Computed values

[TPSS] TiTaO4 [I-4m2, No. 119] (remark: doubtful: it includes the strain energy of another functional's geometry): enthalpy of formation = -2.85 eV atom⁻¹
[r²SCAN+SOC] MoSn2S5Se [P3m1, No. 156]: D(E) averaged from about 0.2 eV below to about 0.2 eV above E_F = 0.154 states/eV per atom
[MACE-MPA-0 (machine-learned potential)] ScSi [Pnma, No. 62]: G_VRH = 70.26 GPa, Young's modulus E in the Hill approximation = 168.9 GPa, Poisson's ratio from the Hill-averaged bulk and shear moduli = 0.202, polycrystalline longitudinal elastic wave velocity v_l = 7.479 km/s, polycrystalline shear wave velocity = 4.571 km/s, θ_D^el = 573.0 K
[DFT-r2SCAN] Sc2S2Te [Immm, No. 71], biaxially strained by +3% in the (001) plane (remark: doubtful): hole eff. mass (directional harmonic avg.) = 0.609 m_e